Relaxed structures from a DFT study of interstitial As in Ge4SeS3 (P-1)

They can include metastable forms and reference structures, such as a clean host or a free molecule. Learned potentials proposed many of the starting structures, and made any amorphous part.

A periodic cell (AsGe72S54Se18, charge +1), relaxed in r2SCAN+rVV10 with forces of up to 0.11 eV/Å left:
145
Lattice="6.8548 8.5378 -10.6638 6.9353 8.5062 10.6651 10.3842 -8.4173 -10.6642" pbc="T T T"
Ge 14.583 1.178 -17.386
Ge 14.255 -0.974 -14.673
Ge 13.05 4.767 -14.635
Ge 18.84 4.814 -14.601
Ge 16.413 2.123 -14.501
Se 13.195 2.224 -14.418
Se 18.956 2.305 -14.35
S 15.407 5.18 -14.308
S 21.211 5.153 -14.315
As 16.561 -0.286 -13.808
S 11.499 -3.412 -12.262
S 13.743 -0.549 -12.307
S 10.252 2.215 -12.283
S 12.567 5.042 -12.265
S 15.968 2.457 -12.168
S 18.323 5.12 -12.231
Ge 11.362 -0.998 -11.982
Ge 10.171 4.634 -11.988
Ge 13.603 1.885 -11.929
Ge 15.89 4.852 -11.931
Ge 12.521 7.465 -11.896
Ge 18.319 7.525 -11.887
Ge 10.43 -7.269 -9.599
Ge 8.14 3.894 -9.508
S 8.1 6.339 -9.452
Ge 10.519 6.791 -9.476
Ge 12.789 -4.485 -9.408
Ge 9.313 -1.668 -9.412
Ge 15.046 -1.642 -9.386
Ge 11.632 1.14 -9.361
Ge 13.905 4.01 -9.411
Ge 19.662 4.038 -9.401
Ge 21.99 6.862 -9.389
Ge 17.392 1.187 -9.314
Ge 16.249 6.821 -9.333
S 10.399 -4.865 -9.138
S 12.671 -2.065 -9.088
S 9.239 0.747 -9.078
S 15.015 0.769 -9.051
S 11.525 3.565 -9.097
S 13.85 6.42 -9.074
S 19.612 6.442 -9.066
S 10.376 9.209 -9.145
S 21.863 9.281 -9.11
S 17.292 3.611 -9.048
S 16.131 9.237 -9.043
Se 7.425 9.214 -7.183
S 5.293 6.332 -7.06
S 10.938 6.381 -7.073
Ge 7.706 6.652 -7.122
S 7.571 -4.954 -7.002
S 6.4 0.698 -6.987
S 12.146 0.735 -6.999
Se 8.599 3.625 -6.965
S 16.757 6.406 -6.971
Se 9.782 -2.068 -6.929
Se 15.547 -2.05 -6.912
Se 14.381 3.616 -6.922
Se 13.189 9.254 -6.932
Se 19 9.289 -6.915
Ge 9.895 9.609 -6.798
Ge 9.952 -4.607 -6.744
Ge 6.557 -1.708 -6.685
Ge 12.282 -1.668 -6.711
Ge 8.771 1.087 -6.712
Ge 14.515 1.09 -6.681
Ge 5.387 3.933 -6.747
Ge 11.104 3.999 -6.749
Ge 16.895 4.006 -6.68
Ge 13.304 6.732 -6.728
Ge 19.136 6.765 -6.685
Ge 15.704 9.616 -6.676
S 7.855 7.505 -4.51
Ge 14.238 -0.98 -3.956
Ge 5.1 1.832 -3.953
Ge 16.608 1.91 -3.987
Ge 13.088 4.626 -3.955
Ge 18.852 4.674 -3.963
Ge 15.405 7.532 -4.002
Ge 17.612 10.328 -3.98
Ge 14.211 13.193 -3.996
Ge 8.428 -0.964 -3.93
Ge 10.841 1.861 -3.9
Ge 7.29 4.577 -3.903
Ge 11.698 10.408 -3.93
Se 14.262 10.648 -3.751
Se 5.202 -0.695 -3.726
Se 10.959 -0.644 -3.721
S 13.21 2.235 -3.656
S 18.974 2.279 -3.677
Se 4.05 4.944 -3.724
Se 15.592 5.017 -3.741
S 11.754 7.93 -3.671
S 17.752 7.93 -3.677
S 16.588 13.558 -3.669
S 7.467 2.165 -3.604
Se 9.852 4.836 -3.572
Ge 9.676 7.176 -3.261
S 2.296 -0.647 -1.623
S 13.837 -0.585 -1.583
S 4.579 2.161 -1.59
S 16.106 2.241 -1.614
S 14.884 7.866 -1.625
S 11.406 10.752 -1.555
S 13.737 13.515 -1.636
S 8.05 -0.622 -1.549
S 10.395 2.094 -1.499
S 6.9 5 -1.506
S 12.726 5.018 -1.538
Ge 2.185 1.765 -1.318
Ge 13.734 1.831 -1.288
Ge 14.809 10.291 -1.276
Ge 11.363 13.194 -1.292
Ge 7.957 1.773 -1.238
Ge 4.51 4.568 -1.22
Ge 16.059 4.65 -1.243
Ge 12.574 7.406 -1.177
S 9.159 7.879 -1.212
Ge 9.047 10.442 -1.198
Ge 13.721 15.941 -1.235
Ge 10.406 4.444 -0.995
Ge 6.811 7.312 -0.774
Ge 5.895 1.114 1.237
Ge 11.653 1.115 1.261
Ge 14 3.961 1.315
Ge 12.794 9.591 1.331
Ge 8.228 3.89 1.369
Ge 10.524 6.756 1.368
S 5.833 3.528 1.603
S 11.603 3.547 1.604
S 13.865 6.389 1.595
S 12.693 12.008 1.55
S 8.149 6.297 1.694
S 10.419 9.181 1.657
S 2.926 3.48 3.612
S 8.732 3.484 3.716
S 7.54 9.164 3.688
Se 9.799 12.06 3.733
Se 10.977 6.383 3.825
Ge 5.29 3.832 3.954
Ge 11.105 3.846 3.993
Ge 7.656 6.771 4.047
Ge 9.919 9.534 4.008
Ge 9.62 7.432 6.687
Se 6.361 7.807 6.92

A periodic cell (AsGe72S54Se18, charge +3), relaxed in r2SCAN+rVV10:
145
Lattice="6.8548 8.5378 -10.6638 6.9353 8.5062 10.6651 10.3842 -8.4173 -10.6642" pbc="T T T"
Ge 14.293 1.496 -17.872
As 15.857 0.397 -16.333
Ge 13.04 4.772 -14.636
Ge 18.786 4.833 -14.629
Se 14.414 -3.402 -14.358
Se 13.191 2.249 -14.435
S 15.437 5.093 -14.379
Ge 14.39 -0.927 -14.35
Ge 16.7 1.553 -14.252
S 21.164 5.144 -14.346
S 10.307 2.25 -12.272
S 12.582 5.07 -12.273
S 18.323 5.114 -12.269
S 11.47 -3.38 -12.244
S 15.982 2.329 -12.236
S 13.703 -0.535 -12.131
Ge 11.296 -0.962 -11.97
Ge 10.191 4.671 -11.989
Ge 15.925 4.808 -12.034
Ge 13.567 1.897 -11.939
Ge 12.537 7.484 -11.922
Ge 18.285 7.535 -11.939
Ge 10.373 -7.139 -9.848
Ge 21.966 6.8 -9.508
Ge 12.832 -4.48 -9.39
Ge 9.295 -1.642 -9.445
Ge 15.08 -1.626 -9.395
Ge 8.168 3.9 -9.447
Ge 13.908 4.022 -9.404
Ge 19.664 3.999 -9.438
Ge 10.529 6.793 -9.369
Ge 16.237 6.832 -9.357
Ge 11.634 1.162 -9.348
Ge 17.407 1.17 -9.316
S 21.821 9.314 -9.289
S 10.407 -4.816 -9.171
S 8.142 6.328 -9.189
S 12.71 -2.072 -9.082
S 9.247 0.756 -9.063
S 15.029 0.782 -9.058
S 11.525 3.583 -9.073
S 17.293 3.591 -9.089
S 13.862 6.438 -9.051
S 19.615 6.429 -9.129
S 16.077 9.253 -9.065
S 10.298 9.218 -9.042
S 5.259 6.315 -7.173
Se 7.416 9.172 -7.227
S 7.508 -4.802 -7.13
Se 9.794 -2.075 -6.952
S 6.367 0.739 -7.009
S 12.157 0.73 -7.001
S 10.985 6.381 -7
S 16.832 6.42 -7.003
Se 18.961 9.311 -6.97
Se 15.565 -2.02 -6.92
Se 8.604 3.601 -6.932
Se 14.393 3.64 -6.925
Se 20.16 3.657 -6.948
Ge 7.663 6.597 -6.885
Se 13.162 9.283 -6.916
Ge 9.947 -4.58 -6.798
Ge 5.354 3.903 -6.765
Ge 19.209 6.712 -6.75
Ge 6.504 -1.654 -6.711
Ge 12.308 -1.67 -6.717
Ge 8.738 1.075 -6.693
Ge 14.526 1.107 -6.69
Ge 11.124 3.979 -6.713
Ge 16.91 4.005 -6.72
Ge 13.351 6.754 -6.686
Ge 9.977 9.674 -6.677
Ge 15.664 9.689 -6.682
Ge 8.453 -1.023 -3.992
Ge 14.21 -0.978 -3.988
Ge 5.063 1.868 -3.959
Ge 10.815 1.895 -3.973
Ge 16.606 1.936 -3.98
Ge 13.054 4.666 -3.96
Ge 15.451 7.575 -3.995
Ge 11.888 10.277 -3.96
Ge 17.632 10.345 -3.969
Ge 14.224 13.232 -3.992
Ge 7.292 4.623 -3.868
Ge 18.81 4.733 -3.935
Ge 9.647 7.52 -3.882
Se 5.201 -0.651 -3.751
Se 10.965 -0.638 -3.764
Se 16.732 -0.589 -3.756
Se 15.566 5.046 -3.753
S 13.193 2.259 -3.702
S 18.967 2.316 -3.674
Se 9.801 4.998 -3.706
S 12.029 7.886 -3.656
S 17.829 7.941 -3.679
Se 8.605 10.65 -3.74
Se 14.371 10.702 -3.747
S 16.599 13.586 -3.68
S 7.427 2.212 -3.645
S 6.377 7.701 -3.144
S 8.064 -0.654 -1.613
S 2.279 -0.635 -1.616
S 13.806 -0.565 -1.619
S 4.54 2.161 -1.575
S 10.333 2.196 -1.579
S 16.083 2.274 -1.583
S 12.654 5.07 -1.57
S 14.958 7.89 -1.622
S 11.477 10.735 -1.595
S 13.726 13.551 -1.624
S 6.924 4.898 -1.458
S 9.3 7.822 -1.466
Ge 13.663 1.856 -1.356
Ge 2.166 1.771 -1.344
Ge 7.945 1.768 -1.288
Ge 16.027 4.712 -1.269
Ge 12.57 7.504 -1.293
Ge 14.874 10.295 -1.258
Ge 11.341 13.156 -1.336
Ge 13.696 15.957 -1.296
Ge 4.525 4.559 -1.177
Ge 10.274 4.619 -1.22
Ge 9.16 10.229 -1.148
Ge 6.99 7.265 -0.79
Ge 11.533 1.225 1.117
Ge 13.84 4.135 1.077
Ge 5.819 1.146 1.246
Ge 10.502 6.807 1.249
Ge 8.194 3.9 1.31
Ge 12.794 9.62 1.275
S 12.697 12.034 1.546
S 5.785 3.552 1.61
S 11.498 3.627 1.555
S 8.134 6.327 1.622
S 13.832 6.493 1.551
S 10.404 9.232 1.585
S 2.926 3.506 3.658
S 8.687 3.543 3.682
Se 10.941 6.444 3.747
S 7.549 9.181 3.688
Ge 5.312 3.872 3.98
Ge 11.061 3.918 3.965
Ge 7.677 6.788 4.005
Ge 9.925 9.542 3.962
Ge 9.628 7.455 6.685

A periodic cell (AsGe72S54Se18, atomic moments summing to 0.7 μB), relaxed in r2SCAN+rVV10:
145
Lattice="6.8548 8.5378 -10.6638 6.9353 8.5062 10.6651 10.3842 -8.4173 -10.6642" pbc="T T T"
Ge 14.596 1.158 -17.385
Ge 13.08 4.765 -14.634
Ge 18.846 4.782 -14.621
Ge 13.988 -0.897 -14.514
Ge 16.403 2.115 -14.533
Se 14.387 -3.399 -14.374
Se 13.216 2.224 -14.397
Se 18.951 2.253 -14.384
S 21.214 5.134 -14.338
S 15.43 5.158 -14.305
As 16.301 -0.27 -13.719
S 10.311 2.24 -12.253
S 12.588 5.054 -12.258
S 18.343 5.122 -12.251
S 11.449 -3.39 -12.241
S 13.582 -0.529 -12.167
S 15.987 2.427 -12.177
Ge 10.199 4.661 -11.981
Ge 11.22 -0.969 -11.943
Ge 13.589 1.926 -11.891
Ge 15.932 4.827 -11.935
Ge 12.549 7.469 -11.885
Ge 18.316 7.532 -11.914
Ge 10.484 -7.3 -9.505
Ge 8.143 3.929 -9.497
Ge 10.508 6.793 -9.459
Ge 12.821 -4.512 -9.366
Ge 9.317 -1.683 -9.395
Ge 15.076 -1.646 -9.402
Ge 13.905 4.01 -9.405
Ge 19.672 4.037 -9.431
S 8.102 6.365 -9.399
Ge 21.99 6.862 -9.438
Ge 11.633 1.141 -9.346
Ge 17.413 1.182 -9.34
Ge 16.253 6.822 -9.344
S 10.433 -4.897 -9.088
S 12.703 -2.094 -9.064
S 9.251 0.741 -9.057
S 15.032 0.763 -9.062
S 11.528 3.562 -9.071
S 17.297 3.609 -9.069
S 13.856 6.422 -9.064
S 19.612 6.449 -9.087
S 10.383 9.211 -9.124
S 21.903 9.285 -9.098
S 16.141 9.244 -9.048
S 5.254 6.345 -7.123
S 10.956 6.391 -7.058
S 7.587 -4.971 -6.99
S 6.391 0.706 -7.003
S 12.171 0.723 -6.996
Se 8.587 3.622 -6.965
S 16.769 6.408 -6.984
Ge 7.652 6.683 -7.029
Se 7.459 9.224 -7.049
Se 9.802 -2.073 -6.909
Se 14.393 3.608 -6.927
Se 13.212 9.259 -6.933
Se 19.015 9.286 -6.922
Ge 5.375 3.952 -6.761
Ge 9.955 9.592 -6.757
Ge 9.957 -4.605 -6.705
Ge 6.55 -1.697 -6.68
Ge 12.307 -1.682 -6.697
Ge 8.754 1.092 -6.694
Ge 14.539 1.083 -6.688
Ge 11.093 4.003 -6.712
Ge 16.904 4.007 -6.701
Ge 13.325 6.732 -6.708
Ge 19.146 6.759 -6.707
Ge 15.726 9.633 -6.682
S 7.213 7.106 -4.454
Ge 14.236 -0.996 -3.96
Ge 5.164 1.829 -3.968
Ge 16.603 1.921 -3.972
Ge 17.629 10.338 -3.961
Ge 14.238 13.214 -3.983
Ge 8.427 -0.955 -3.903
Ge 10.822 1.897 -3.948
Ge 7.263 4.635 -3.898
Ge 13.041 4.655 -3.94
Ge 18.817 4.686 -3.939
Ge 9.638 7.528 -3.873
Ge 15.346 7.588 -3.93
Ge 11.911 10.229 -3.948
Se 9.794 5.001 -3.762
Se 5.21 -0.695 -3.723
Se 10.951 -0.62 -3.73
S 13.2 2.25 -3.665
S 18.973 2.293 -3.667
Se 15.541 5.059 -3.731
S 17.729 7.946 -3.652
Se 14.4 10.689 -3.722
S 16.608 13.587 -3.668
S 7.519 2.053 -3.625
S 12.159 7.865 -3.62
S 2.299 -0.636 -1.618
S 13.833 -0.581 -1.595
S 4.597 2.18 -1.604
S 10.358 2.209 -1.572
S 16.105 2.236 -1.605
S 12.651 5.05 -1.566
S 11.46 10.703 -1.595
S 13.741 13.522 -1.629
S 8.078 -0.657 -1.519
S 6.899 5.008 -1.531
S 9.181 7.852 -1.537
S 14.96 7.873 -1.539
Ge 2.202 1.778 -1.32
Ge 7.962 1.771 -1.287
Ge 13.716 1.842 -1.311
Ge 10.28 4.62 -1.253
Ge 16.025 4.644 -1.251
Ge 12.565 7.482 -1.276
Ge 11.358 13.132 -1.324
Ge 4.51 4.579 -1.227
Ge 9.094 10.287 -1.239
Ge 14.876 10.293 -1.224
Ge 13.716 15.941 -1.238
Ge 6.908 7.339 -0.798
Ge 5.903 1.12 1.23
Ge 11.657 1.145 1.259
Ge 8.252 3.883 1.338
Ge 13.988 3.966 1.324
Ge 10.539 6.763 1.288
Ge 12.804 9.603 1.29
S 12.698 12.024 1.539
S 5.846 3.532 1.595
S 11.599 3.561 1.618
S 13.878 6.384 1.62
S 10.42 9.189 1.589
S 8.17 6.3 1.658
S 2.968 3.465 3.655
S 8.744 3.498 3.699
Se 5.197 6.365 3.732
S 7.566 9.165 3.669
Se 9.794 12.062 3.718
Se 10.981 6.401 3.774
Ge 5.336 3.828 3.961
Ge 11.121 3.865 3.987
Ge 7.69 6.774 4.015
Ge 9.946 9.534 3.956
Ge 9.632 7.456 6.695
Se 6.359 7.814 6.919

A periodic cell (AsGe72S54Se18, charge +2, atomic moments summing to 0.6 μB), relaxed in r2SCAN+rVV10:
145
Lattice="6.8548 8.5378 -10.6638 6.9353 8.5062 10.6651 10.3842 -8.4173 -10.6642" pbc="T T T"
Ge 14.294 1.487 -17.953
As 15.894 0.491 -16.472
Ge 13.064 4.741 -14.628
Ge 18.796 4.782 -14.626
Se 14.397 -3.403 -14.378
Ge 14.333 -0.889 -14.418
Se 13.232 2.229 -14.39
Se 18.957 2.23 -14.412
Ge 16.5 1.842 -14.274
S 15.44 5.059 -14.318
S 21.171 5.133 -14.348
S 16.665 -0.544 -13.882
S 11.449 -3.39 -12.259
S 10.285 2.239 -12.269
S 12.567 5.069 -12.271
S 18.331 5.095 -12.255
S 13.689 -0.549 -12.141
Ge 11.3 -0.965 -11.966
S 15.988 2.348 -11.986
Ge 10.18 4.662 -11.996
Ge 13.593 1.89 -11.854
Ge 15.927 4.782 -11.929
Ge 12.503 7.487 -11.939
Ge 18.276 7.509 -11.944
Ge 10.331 -7.161 -9.914
Ge 9.271 -1.663 -9.458
Ge 8.168 3.85 -9.471
Ge 21.968 6.748 -9.5
Ge 12.794 -4.495 -9.409
Ge 15.045 -1.633 -9.408
Ge 13.889 4.021 -9.401
Ge 19.638 3.988 -9.443
Ge 10.518 6.772 -9.383
Ge 16.218 6.839 -9.357
S 21.793 9.29 -9.369
Ge 11.612 1.144 -9.35
Ge 17.363 1.193 -9.347
S 10.371 -4.846 -9.184
S 8.138 6.274 -9.215
S 12.668 -2.089 -9.088
S 9.223 0.733 -9.07
S 11.506 3.571 -9.075
S 17.27 3.622 -9.059
S 13.845 6.437 -9.053
S 19.614 6.418 -9.123
S 10.28 9.2 -9.056
S 16.044 9.265 -9.074
S 14.987 0.775 -9.039
Se 7.404 9.089 -7.342
S 7.456 -4.799 -7.188
S 5.263 6.218 -7.176
Se 9.752 -2.098 -6.959
S 6.347 0.703 -7.031
S 12.124 0.715 -6.998
Se 20.152 3.637 -6.959
S 10.964 6.369 -7.011
S 16.818 6.436 -6.997
Se 18.961 9.318 -6.991
Se 15.529 -2.032 -6.926
Se 8.583 3.571 -6.949
Se 14.374 3.634 -6.925
Ge 7.65 6.523 -6.907
Se 13.139 9.28 -6.93
Ge 9.884 -4.61 -6.808
Ge 5.358 3.833 -6.812
Ge 6.482 -1.69 -6.747
Ge 12.27 -1.693 -6.722
Ge 8.71 1.039 -6.701
Ge 14.496 1.096 -6.677
Ge 11.101 3.966 -6.719
Ge 16.894 4.021 -6.698
Ge 19.2 6.729 -6.746
Ge 13.328 6.754 -6.693
Ge 9.929 9.665 -6.693
Ge 15.641 9.698 -6.692
Ge 8.437 -1.067 -3.976
Ge 14.194 -0.997 -4.006
Ge 5.019 1.868 -3.975
Ge 10.77 1.881 -3.987
Ge 16.588 1.93 -4.021
Ge 13.02 4.664 -3.986
Ge 18.809 4.73 -3.95
Ge 15.423 7.58 -4.008
Ge 11.846 10.296 -3.966
Ge 17.66 10.34 -3.952
Ge 14.221 13.226 -4.01
Ge 7.241 4.65 -3.9
Ge 9.586 7.535 -3.904
Se 5.18 -0.658 -3.766
Se 10.938 -0.649 -3.764
Se 16.713 -0.594 -3.777
Se 15.535 5.05 -3.768
Se 14.353 10.699 -3.763
S 7.381 2.238 -3.67
S 13.15 2.256 -3.727
S 18.947 2.31 -3.698
Se 9.755 5.005 -3.732
S 11.972 7.898 -3.679
S 17.801 7.937 -3.676
S 16.594 13.577 -3.688
S 2.257 -0.638 -1.635
S 8.026 -0.629 -1.615
S 13.789 -0.575 -1.644
S 4.515 2.17 -1.591
S 10.289 2.202 -1.6
S 16.046 2.277 -1.634
S 12.611 5.072 -1.601
S 14.914 7.886 -1.642
S 11.457 10.728 -1.604
S 13.723 13.538 -1.641
S 6.872 4.966 -1.507
S 9.218 7.839 -1.505
Ge 2.144 1.773 -1.365
Ge 13.631 1.846 -1.383
Ge 7.899 1.787 -1.318
Ge 10.229 4.625 -1.251
Ge 16.006 4.706 -1.289
Ge 12.521 7.507 -1.323
Ge 14.845 10.291 -1.28
Ge 11.339 13.146 -1.339
Ge 13.679 15.945 -1.32
Ge 4.481 4.583 -1.217
Ge 9.106 10.256 -1.225
Ge 6.875 7.354 -0.935
Ge 13.799 4.131 1.036
Ge 11.497 1.222 1.099
Ge 5.802 1.143 1.233
Ge 10.446 6.798 1.231
Ge 12.766 9.566 1.249
Ge 8.156 3.928 1.293
S 11.457 3.622 1.528
S 13.8 6.484 1.512
S 12.695 11.975 1.5
S 5.754 3.549 1.595
S 8.083 6.344 1.609
S 10.377 9.211 1.574
S 2.893 3.494 3.642
S 8.66 3.548 3.664
Se 10.915 6.424 3.727
S 7.52 9.18 3.673
Ge 11.038 3.906 3.945
Ge 9.893 9.527 3.949
Ge 5.283 3.862 3.967
Ge 7.648 6.786 3.985
Ge 9.613 7.443 6.664

A periodic cell (AsGe32S24Se8, charge -1), relaxed in r2SCAN+rVV10 with forces of up to 0.12 eV/Å left:
65
Lattice="2.3529 -11.3034 -0.0003 -11.5463 -0.0593 -0.0006 -3.515 2.8268 -10.6645" pbc="T T T"
S -10.047 -7.074 -9.836
Ge -12.549 -7.487 -9.441
Ge -8.138 -1.754 -9.426
Ge -2.218 -1.822 -9.351
Ge -6.576 -7.493 -9.288
Ge -10.244 -4.684 -9.335
Ge -4.481 -4.659 -9.285
Ge -5.71 1.101 -9.338
Ge -11.324 0.693 -9.249
S -12.692 -5.051 -9.054
S -4.604 -2.232 -9.059
S -3.526 -7.845 -8.973
S -6.863 -5.074 -9.021
S -10.49 -2.013 -9.045
S -13.763 0.525 -9.043
S -8.08 0.65 -9.025
As -8.817 -8.204 -8.437
S -9.744 -5.079 -6.97
S -5.111 0.61 -7.006
Se -0.529 -7.812 -6.936
S -3.96 -5.035 -6.927
Se -7.529 -2.186 -6.944
Se -1.732 -2.177 -6.861
S -10.862 0.48 -6.865
Se -6.205 -7.842 -6.805
Ge -7.374 -4.704 -6.678
Ge -1.591 -4.693 -6.675
Ge -10.719 -1.919 -6.673
Ge -5.006 -1.791 -6.709
Ge -2.732 0.972 -6.696
Ge -3.722 -7.456 -6.627
Ge -8.49 0.908 -6.609
Ge -9.687 -7.381 -6.237
Ge -9.96 -9.548 -4.014
Ge -4.071 -9.533 -4.047
S -7.583 -9.154 -3.973
Ge -7.705 -6.733 -3.985
Ge -8.852 -1.171 -4.019
Ge -1.904 -6.747 -3.896
Ge -11.104 -3.907 -3.899
Ge -5.315 -3.876 -3.937
Ge -3.102 -1.118 -3.946
Se -12.149 -0.784 -3.758
S -1.715 -9.163 -3.654
Se -5.167 -6.388 -3.709
Se -6.342 -0.761 -3.743
Se -10.96 -6.412 -3.575
S -8.719 -3.557 -3.626
S -2.947 -3.51 -3.608
S -4.6 -9.208 -1.722
S -9.266 -0.67 -1.691
Ge -7.042 -9.534 -1.618
S 1.241 -9.188 -1.578
S -5.797 -3.527 -1.565
S -3.481 -0.664 -1.57
S -8.049 -6.37 -1.539
S -2.308 -6.33 -1.53
S -0.023 -3.483 -1.539
Ge -1.188 -9.548 -1.287
Ge -8.182 -3.944 -1.264
Ge -11.628 -1.1 -1.265
Ge -4.681 -6.81 -1.228
Ge -2.412 -3.904 -1.244
Ge -5.874 -1.088 -1.232
Ge -10.369 -6.856 -1.08

A periodic cell (AsGe32S24Se8, charge +1), relaxed in r2SCAN+rVV10 with forces of up to 0.13 eV/Å left:
65
Lattice="2.3529 -11.3034 -0.0003 -11.5463 -0.0593 -0.0006 -3.515 2.8268 -10.6645" pbc="T T T"
Ge -11.556 1.213 -10.02
Ge -1.226 -7.208 -9.534
Ge -6.911 -7.388 -9.424
Ge -13.686 -1.94 -9.391
Ge -7.844 -1.863 -9.412
Ge -5.569 1.048 -9.391
Ge -4.621 -4.671 -9.271
Ge -10.332 -4.644 -9.301
S -13.861 0.602 -9.328
S -9.289 -7.825 -9.166
S -10.257 -2.232 -9.212
S -4.522 -2.245 -9.062
S -7.911 0.589 -9.118
S -3.498 -7.866 -9.025
S -7.053 -4.999 -8.973
S -12.807 -4.882 -9.044
S -10.734 0.441 -7.692
Ge -2.716 1.315 -7.205
Se -0.636 -7.622 -6.95
Se -6.419 -7.839 -6.93
S -4.077 -5.021 -6.931
S -10.05 -4.611 -6.911
Se -7.386 -2.121 -6.885
Se -1.633 -2.067 -6.884
S -4.881 0.593 -6.949
Ge -9.597 -7.497 -6.803
Ge -10.552 -2.082 -6.838
Ge -8.507 0.955 -6.822
Ge -1.663 -4.602 -6.655
Ge -4.819 -1.88 -6.697
Ge -3.906 -7.426 -6.636
Ge -7.633 -4.662 -6.588
As -12.07 1.326 -6.134
Ge -5.315 -3.9 -3.965
Ge -8.866 -1.116 -4.005
Ge -4.154 -9.529 -3.919
Ge -7.736 -6.775 -3.914
Ge -1.936 -6.764 -3.904
Ge -11.104 -3.9 -3.942
Ge -3.11 -1.093 -3.912
Se -10.952 -6.438 -3.71
Se -5.198 -6.428 -3.7
S -8.719 -3.508 -3.669
Se -6.367 -0.756 -3.712
Ge -10.038 -9.544 -3.573
S -7.644 -9.182 -3.57
S -1.787 -9.157 -3.599
S -2.948 -3.498 -3.63
Se -12.158 -0.767 -3.599
S -4.646 -9.194 -1.564
S -5.787 -3.545 -1.603
S -0.022 -3.512 -1.573
S -9.316 -0.67 -1.594
S -8.107 -6.339 -1.539
S -2.306 -6.34 -1.537
S -3.475 -0.662 -1.543
Ge -8.172 -3.93 -1.327
Ge -2.406 -3.919 -1.283
Ge -5.827 -1.143 -1.253
Ge -7.044 -9.548 -1.248
Ge -1.367 -9.542 -1.202
S 1.059 -9.066 -1.244
Ge -4.688 -6.773 -1.206
Ge 1.042 -6.605 -1.193
Ge -0.15 -1.105 -1.177

A periodic cell (AsGe72S54Se18, charge +1), relaxed in r2SCAN+rVV10:
145
Lattice="6.8548 8.5378 -10.6638 6.9353 8.5062 10.6651 10.3842 -8.4173 -10.6642" pbc="T T T"
Se 17.788 0.976 -17.697
Ge 14.532 1.229 -17.391
Ge 18.856 4.747 -14.661
Ge 13.103 4.763 -14.697
Ge 14.29 -0.885 -14.639
Ge 16.499 1.86 -14.608
Se 14.4 -3.402 -14.397
Se 13.213 2.239 -14.434
S 15.465 5.136 -14.356
S 21.22 5.155 -14.358
S 16.647 -0.524 -14.271
S 11.454 -3.377 -12.299
S 13.742 -0.557 -12.298
S 10.298 2.25 -12.294
S 16.08 2.301 -12.264
S 12.59 5.087 -12.337
S 18.382 5.106 -12.296
Ge 10.209 4.666 -12.064
Ge 11.346 -0.959 -12.013
Ge 13.7 1.855 -11.952
Ge 15.995 4.72 -12.001
Ge 12.563 7.494 -12
Ge 18.308 7.525 -11.942
Ge 10.35 6.992 -10.08
Ge 10.395 -7.161 -9.587
Ge 15.056 -1.578 -9.46
Ge 8.185 3.884 -9.466
Ge 14.035 3.957 -9.496
Ge 9.29 -1.664 -9.444
Ge 11.688 1.047 -9.441
Ge 17.436 1.208 -9.352
Ge 19.752 4.069 -9.395
S 8.036 6.401 -9.404
Ge 16.329 6.855 -9.403
Ge 22.008 6.918 -9.442
Ge 12.779 -4.394 -9.342
S 11.649 3.458 -9.281
S 10.334 -4.796 -9.155
S 12.668 -1.958 -9.2
S 13.958 6.41 -9.178
S 10.325 9.231 -9.171
S 9.264 0.758 -9.121
S 15.033 0.84 -9.087
S 17.376 3.632 -9.091
S 16.121 9.263 -9.099
S 21.862 9.312 -9.121
S 19.678 6.486 -9.026
S 11.162 6.132 -7.683
Ge 7.608 7.014 -7.27
S 12.141 0.775 -7.066
S 7.526 -4.923 -7.015
S 13.096 -4.571 -7.003
Se 9.802 -2.036 -6.957
Se 15.545 -1.957 -6.963
S 6.415 0.706 -7.023
Se 8.711 3.623 -6.977
Se 14.429 3.659 -6.982
S 5.439 6.326 -7.011
S 16.778 6.433 -7.024
Se 13.168 9.224 -6.973
Ge 11.276 3.764 -6.948
Ge 13.447 6.715 -6.859
Se 18.956 9.338 -6.936
Ge 9.915 -4.554 -6.767
Ge 12.349 -1.728 -6.803
Ge 8.792 1.064 -6.75
Ge 9.983 9.525 -6.791
Ge 6.524 -1.704 -6.721
Ge 14.501 1.119 -6.725
Ge 5.515 3.869 -6.745
Ge 16.942 4.03 -6.737
Ge 19.13 6.83 -6.662
Ge 15.69 9.66 -6.73
As 9.752 6.986 -6.11
Ge 8.472 -1.002 -3.99
Ge 14.208 -0.972 -3.989
Ge 5.053 1.919 -3.968
Ge 10.817 1.916 -3.951
Ge 16.584 1.96 -3.999
Ge 18.822 4.732 -3.992
Ge 15.379 7.594 -3.989
Ge 17.628 10.364 -3.999
Ge 14.222 13.236 -4.037
Ge 7.285 4.68 -3.86
Ge 12.989 4.691 -3.924
Ge 11.812 10.334 -3.913
Se 5.2 -0.622 -3.783
Se 10.971 -0.607 -3.757
Se 16.732 -0.57 -3.802
Se 15.512 5.072 -3.756
Se 14.346 10.711 -3.759
S 13.18 2.287 -3.667
S 18.956 2.326 -3.705
S 17.751 7.958 -3.71
Se 8.63 10.632 -3.726
S 16.609 13.61 -3.726
S 7.412 2.276 -3.635
S 11.913 7.919 -3.576
Se 9.762 5.03 -3.452
Ge 9.535 7.544 -3.531
S 2.231 -0.581 -1.654
S 13.748 13.575 -1.669
S 8.061 -0.606 -1.614
S 13.828 -0.568 -1.61
S 4.525 2.211 -1.608
S 10.339 2.169 -1.568
S 16.09 2.267 -1.621
S 14.903 7.918 -1.622
S 6.807 5.075 -1.516
S 12.644 5.072 -1.538
S 11.452 10.77 -1.547
Ge 2.137 1.867 -1.354
Ge 7.945 1.811 -1.285
Ge 13.701 1.853 -1.316
Ge 16.023 4.698 -1.272
Ge 14.857 10.331 -1.286
Ge 11.368 13.186 -1.337
Ge 4.44 4.633 -1.229
Ge 6.667 7.496 -1.206
Ge 12.533 7.49 -1.247
S 9.094 7.938 -1.248
Ge 9.067 10.394 -1.19
Ge 10.294 4.56 -1.034
Ge 5.842 1.177 1.211
Ge 11.628 1.188 1.234
Ge 8.106 3.959 1.33
Ge 13.945 3.985 1.296
Ge 10.436 6.816 1.258
Ge 12.808 9.586 1.287
S 12.769 12.019 1.549
S 5.708 3.564 1.629
S 11.559 3.596 1.624
S 8.062 6.375 1.605
S 13.853 6.404 1.573
S 10.428 9.249 1.631
S 8.675 3.528 3.671
S 7.567 9.216 3.658
Se 9.895 12.11 3.743
Se 10.932 6.433 3.756
Ge 5.065 3.941 3.988
Ge 11.039 3.905 3.994
Ge 7.669 6.798 3.952
Ge 9.943 9.57 3.982
Ge 9.64 7.469 6.619
Ge 6.77 7.45 9.326
